First-principles data

N on O's site with added H near the interface of amorphous SiO2 on amorphous InGaZnO4 (model 2), 3.5 Å into the amorphous InGaZnO4 from interface 2 by HSE (remark: one site in one model; includes a wider rearrangement of the stack; not checked against measurements) -> E<sub>b</sub> (positive if bound) vs. interstitial H 5.0 Å into amorphous InGaZnO<sub>4</sub>, E<sub>F</sub> at mid-gap of amorphous InGaZnO<sub>4</sub> 0.30 eV